compound & symmetry & case & theory & result \\
\hline
Sn$_{2}$S$_{3}$Se & Cm, #8 & free-standing 2D crystal, 1L & r2SCAN+D3(BJ) & cleavage energy 0.28 J/m² \\
Hf$_{3}$CdMg$_{2}$N$_{6}$ & P31m, #157 & - & HSE06 & average volume per atom 12.8 Å3/atom \\